DFT-PBEsol predicts that KAg2SbSe3S (space group No. 8) has a B0 of 26 GPa.